## MoCl$_{2}$ + I⁻ channel of DEA to gaseous MoCl$_{2}$I
CCSD(T)//ωB97X-D3(BJ) results
remark: not checked against measurements
E$_{th}$ (thermochemical, 0 K): -0.33 eV

## the gas-phase dissociation SiHEt3 → SiHEt2 + C2H5
ωB97M-V//ωB97X-D3(BJ) results
remark: not checked against measurements
0 K bond dissociation energy: 3.77 eV

## Cu (Fm$\bar{3}$m), Cu-site Be at the (111) ESF
RPBE on r2SCAN geometries results
remark: not checked against measurements
E$_{seg}$ at the site nearest the fault plane, negative for binding: -0.005 eV
segregation energy at the lowest-energy site near the fault (negative = bound): -0.027 eV

## zinc-blende BN, N-site C, charge 0, spin 1/2, about C3v symmetry, nucleus: B with 4 N at 1.56 Å, 3.88 Å from the atom with the most spin, mean of 3 alike
HSE results
remark: in a test radical the isotropic part was over 25% off the all-electron value
¹¹B isotropic HFCC: 0.68 MHz
dipolar hyperfine coupling T of ¹¹B (A∥ = a$_{iso}$ + 2T): 0.90 MHz

## wurtzite CoO(0001) with 5.7 bridging OH per nm² (a model of cobalt's native oxide), reaction MoCl5 → MoCl4* + Cl*, 1.40 nm² cell, gas at 10 Pa
transition-state theory on r2SCAN+rVV10 results
remark: this method missed its lab check on sticking probabilities; a higher saddle may lie on the way; a lower path may exist; its electronic state is in doubt; other bonds change too
decadic logarithm of the reverse reaction rate constant, k in s⁻¹, at 250 °C: 9.7

## methylated amorphous SiO$_{2}$ as a model for SiOCH, with 2.8 Si–CH$_{3}$ nm⁻² and 1.4 OH nm⁻², reaction Mo(MeCp)(CO)2(NO) → Mo(MeCp)(CO)(NO)* + CO (Mo(MeCp)(CO)2(NO) = dicarbonyl(methylcyclopentadienyl)(nitrosyl)molybdenum), 1.45 nm² slab cell, gas phase at 10 Pa
transition-state theory on ωB97M-V//r2SCAN+rVV10 results
remark: r2SCAN+rVV10 missed its lab check on sticking probabilities; from a constrained structure, not a true saddle; one patch of a glass that a learned potential made; the slab may have a lower form; with estimated vibrations
log10 of the net rate per site in s⁻¹ at 150 °C, ignoring competing reactions: -12.5
log10 of the net rate per site in s⁻¹ at 250 °C, ignoring competing reactions: -10.5
log10 of the net rate per site in s⁻¹ at 350 °C, ignoring competing reactions: -9.2
log10 of the net rate per site in s⁻¹ at 450 °C, ignoring competing reactions: -8.1

## Al$_{3}$Sc (Pm$\bar{3}$m), freestanding 1.89 nm (111) film, 8 atomic layers thick, top surface covered by an ordered fluorine overlayer at 3.5 atoms nm⁻², T = 300 K, current ∥ [1$\bar{2}$1]
r²SCAN results
remark: not checked against measurements
width-normalised ballistic conductance for a chemical potential shift of -0.2 eV: 8.73 G₀/nm
width-normalised ballistic conductance for a chemical potential shift of -0.1 eV: 7.93 G₀/nm
width-normalised ballistic conductance for a chemical potential shift of +0.1 eV: 8.07 G₀/nm
width-normalised ballistic conductance for a chemical potential shift of +0.2 eV: 8.12 G₀/nm

## dissociative electron capture by ZnF(OH) in the gas phase giving ZnF + OH⁻
PBE0-D3(BJ)//ωB97X-D3(BJ) results
remark: not checked against measurements
E$_{th}$ (thermochemical, 0 K): 2.39 eV

## third TS of aqueous Si–N bond scission by H$_{3}$PO$_{4}$ in Si(NH$_{2}$)(OH)$_{2}$-NH$_{2}$ (a molecular model of silicon nitride), 3 further explicit waters, etchant at 1 mol/L, associative path; at this point: Si-N breaks
B3LYP-D4/C-PCM results
r(Si–N_leaving): 2.857 Å
imaginary frequency magnitude: 144 1/cm

## (111) face of germanium capped with hydrogen atoms, reaction SnH4(g) + H* → SnH3* + H2(g) (exchange with a surface group; the two bonds swap partners) at a surface Ge atom, cell cross-section 1.25 nm² parallel to the surface
RPBE//r2SCAN+rVV10 results
remark: not checked against measurements; other bonds change too; the product isn't quite the equation's
reverse barrier height with respect to the products in their adsorbed state: 1.16 eV

## cubic Sc$_{2}$O$_{3}$ (Ia$\bar{3}$), Cr in an interstitial position
HSE results
remark: a lower state may be missing; less sure for a partly filled d or f shell; a charge may not be stable; the carriers may be the host's own; the host's gap may be too narrow; this method missed its lab check
transition level ε(4+/3+) measured from the VBM: 0.25 eV
transition level ε(4+/3+) measured down from the CBM: 5.46 eV

## gaseous GeCl2I, name: dichloroiodogermyl radical
ωB97M-V without VV10//ωB97X-D3(BJ) results
net dipole moment: 1.28 D

## aqueous reaction H2O2 + [Si(OH)3(OGa(OH)3)]⁻ → [Ga(OH)3(OOH)]⁻ + Si(OH)4, pure water as a continuum only, non-dissociated solutes at 1 mol/L
r2SCAN-D4/SMD//B3LYP-D4 results
remark: checked against only a few measurements
ΔG$_{rxn}$ at 25 °C: 21.1 kJ mol⁻¹

## Y- and Ta-codoped o-ZrO$_{2}$ (Pca2₁), Y at 3.12% and Ta at 3.12% of the cation sublattice, unstressed, one Zr$_{30}$YTaO$_{64}$ SQS, +P to −P along the lowest unconstrained path located, 32 f.u. switched
GGA-PBEsol results
remark: not checked against measurements
polarization switching barrier: 33.1 meV per formula unit

## amorphous InGaZnO$_{4}$, O atom (bonded to 1 In, 1 Ga and 2 Zn at 1.83 to 2.32 Å), defect-free, melt-quenched sample 4
r2SCAN with semicore states results
remark: such values missed their lab check; a learned potential made the glass
electric quadrupole coupling constant C_Q of the O-17 nucleus: -2.80 MHz

## dissociation of adsorbed BCl$_{2}$ into adsorbed BCl and Cl on B-precovered Ru(0001) (23.6 B atoms per nm²), 1.02 nm² of surface per periodic cell
harmonic transition-state theory on RPBE//rev-vdW-DF2 results
remark: the layer has a lower arrangement that the search missed; the barrier may be too high, as the path starts above the reactants' lowest state; the surface itself rearranges; the layer rearranges into a lower form than its reference; the search may have missed a lower arrangement of the layer
log₁₀ of the forward rate constant k$_{f}$ (s⁻¹) at 200 °C: 6.9
log₁₀ of the forward rate constant k$_{f}$ (s⁻¹) at 300 °C: 7.9
log₁₀ of the forward rate constant k$_{f}$ (s⁻¹) at 400 °C: 8.6

## gaseous HfMe⁺, singlet, cation of: methylhafnium
r2SCAN-D4//ωB97X-D3(BJ) results
electronic energy difference (triplet minus singlet): 0.13 eV

## 4H-SiC, complex formed by C-site B and F in an interstitial position, lowest formation energy configuration for each q
HSE results
remark: not checked against measurements
transition level ε(2+/+) measured from the VBM: 0.41 eV
pressure dependence of the (+2/+1) level above E$_{V}$, d(E$_{T}$ − E$_{V}$)/dP: 2 meV/GPa
pressure coefficient of E$_{C}$ − ε(+2/+1): 1 meV/GPa

## alpha-Al$_{2}$O$_{3}$ (R$\bar{3}$c), Al-site Hg, lowest formation energy configuration for each q
HSE results
remark: the supercell may bias an open shell's anisotropy; not checked against measurements
hydrostatic strain-induced shift in formation energy for charge state q = +1 at ΔV/V = -1.5%, with E$_{F}$ at the valence band maximum: 290 meV
hydrostatic strain-induced shift in formation energy for charge state q = +1 at ΔV/V = +1.5%, with E$_{F}$ at the valence band maximum: -282 meV
change in defect formation energy at -2% biaxial strain in the (001) plane for charge state +1, with the Fermi level at the VBM: 697 meV
change in defect formation energy at +2% biaxial strain in the (001) plane for charge state +1, with the Fermi level at the VBM: -470 meV
formation energy at -1% strain under [100] uniaxial stress relative to the unstrained crystal, charge state +1, energetically most favourable orientation, Fermi level at the valence band maximum: 123 meV
formation energy at +1% strain under [100] uniaxial stress relative to the unstrained crystal, charge state +1, energetically most favourable orientation, Fermi level at the valence band maximum: -82 meV

## aqueous-phase F⁻ attack that cleaves the Si–N bond of the SiN_x model cluster Si(NHSiH$_{3}$)$_{2}$F-NHSiH$_{3}$, 3 additional explicit water molecules, 1 M etchant, associative mechanism
ωB97M-V/C-PCM//B3LYP-D4 results
remark: this method missed its lab check
free energy of adduct intermediate IM3 with respect to the isolated reactants at 25 °C: 44.9 kJ mol⁻¹
Gibbs free energy of the fourth intermediate (adduct) relative to the separated reactants at 25 °C: 46.0 kJ mol⁻¹
relative Gibbs energy of TS4 (Si-N bond breaking, 25 °C, separated reactants set to zero): 45.1 kJ mol⁻¹
ΔG(separated reactants → product complex) at 25 °C: -20.7 kJ mol⁻¹

## interstitial H near the interface of Si$_{0.5}$Ge$_{0.5}$ on Si(001) with the Si$_{0.5}$Ge$_{0.5}$ coherently strained, 1.4 Å into Si, measured from interface 1, 2 Si bonds (q = +1), 1 Si bonds (q = -1)
HSE results
remark: one site in one model; shallow levels aren't counted
charge state with minimum formation energy at the Si$_{0.5}$Ge$_{0.5}$ VBM: 1 e
q (E$_{F}$ at Si$_{0.5}$Ge$_{0.5}$ CBM): -1 e

## amorphous In-Ga-Zn oxide (In:Ga:Zn = 1:3:2), O atom (bonded to 1 In and 2 Ga; 2.91 Å from the defect) at an O vacancy holding one H (charge -1; as H on metal; the missing O was bonded to 1 Ga and 3 Zn; nearest metals Ga at 1.6 Å, Zn at 1.6 Å, Ga at 2.0 Å, Ga at 3.2 Å and Ga at 3.3 Å)
r²SCAN results
remark: not checked against measurements; a learned potential made the glass; it may ionize in a larger cell; metals trap two of the electrons, and in HSE06 such forms are almost never as stable as charge +1; without the cell's charged background, about 0.2 eV higher per unit of positive charge; with the core hole its sign may differ
initial-state ΔBE(O 1s) vs. the O mean in the defect-free film: -0.73 eV
initial-state chemical shift of the O 1s XPS binding energy from the same atom's defect-free value: -0.19 eV

## TiC (Fm$\bar{3}$m), (111) face, 17.5 Å slab, with a stepped cut in a cell of 6.12 × 6.12 Å at 60°, for the outermost C atom
r²SCAN results
remark: r2SCAN probably overstates the clean faces' magnetism
partial charge from Bader analysis: -1.00 e
shortest C-C interatomic distance: 1.347 Å
atomic moment μ$_{at}$: 0.01 Bohr magnetons

## Si (Fd$\bar{3}$m), ordered alloy with In substituting for 1 of 16 Si atoms, Si$_{15}$In (F$\bar{4}$3m), uncharged cell, pure shear stress on (111) along [11$\bar{2}$], other stresses zero
HSE06 on r2SCAN geometries results
remark: on a coarse k-mesh that may miss the band edges
band gap at the r2SCAN peak stress (highest occupied to lowest unoccupied level, zero if the solute adds carriers): 0.00 eV

## TiAlN$_{2}$ (I4$_{1}$/amd), neutral Ti monovacancy, reconstructed by a single Al jump (Al site → Ti site), energy of the removed Ti taken from its elemental phase
RPBE on rescaled r2SCAN geometries results
remark: not checked against measurements
formation energy: 2.07 eV

## Zn (P6$_{3}$/mmc), I3 stacking fault, also called T2, on the (0001) plane
RPBE on r2SCAN geometries results
remark: not checked against measurements
fault energy per unit area: 76.5 mJ/m²

## gas-phase dissociation TiF4(SMe2) → TiF3(SMe2) + F
ωB97M-V//ωB97X-D3(BJ) results
remark: not checked against measurements
0 K bond dissociation energy: 5.27 eV

## interstitial O in amorphous In-Ga-Zn oxide (In:Ga:Zn = 1:1:2), at a site where it rests at charge 0 as a peroxide ion, with O bonded to In at 2.17 Å, Zn at 2.25 Å, In at 2.31 Å, and O bonded to Zn at 1.95 Å, In at 2.12 Å, Fermi level at the conduction band minimum, against ½O2
HISS results
remark: a learned potential made the glass; not checked against measurements, and a related check on crystals missed; one site in one model
energy required to form the defect in charge state 0: 0.94 eV
energy required to form the defect in charge state -2: -2.38 eV

## wurtzite AlN (P6$_{3}$mc), Al-site Pd
HSE results
shortest Pd–N bond length, q = -1: 2.12 Å
displacement of Pd from the lattice site in charge state -1: 0.06 Å
shortest Pd–N bond length, q = -2: 2.15 Å
displacement of Pd from the lattice site in charge state -2: 0.28 Å
shortest Pd–N bond length, q = -3: 2.17 Å
displacement of Pd from the lattice site in charge state -3: 0.37 Å

## isolated system of one neutral boron atom and one neutral krypton atom, lowest-energy state found, with respect to the isolated atoms
scalar-relativistic LDA results
remark: not checked against measurements
interatomic potential at 0.9 Å: 66.35 eV
interatomic potential at 1 Å: 42.78 eV
interatomic potential at 1.1 Å: 27.44 eV
interatomic potential at 1.2 Å: 17.60 eV
interatomic potential at 1.3 Å: 11.34 eV
interatomic potential at 1.4 Å: 7.371 eV

## bare RuAl(110), F atom (bonded to Ti) of intact adsorbed TiF4, coverage 1.00 per nm²
PBEsol ΔSCF on r2SCAN+rVV10 geometries results
remark: not checked against measurements
BE(F 1s) + Φ(adsorbate-free surface) − BE(F 1s, F bonded to Ti in TiF$_{4}$ gas): -4.03 eV

## amorphous indium zinc oxide with an atomic In:Zn ratio of 1:1, O atom (bonded to 4 In; 2.38 Å from the defect) at an O vacancy holding one H (charge +1; as H on metal; the missing O was bonded to 4 In; nearest metals In at 2.1 Å, In at 2.2 Å, In at 2.2 Å, In at 2.4 Å and Zn at 3.5 Å)
LAK on r2SCAN geometries results
remark: such values missed their lab check; a learned potential made the glass; the sign means little, as η is near 1
electric quadrupole coupling constant C_Q of the O-17 nucleus: -1.92 MHz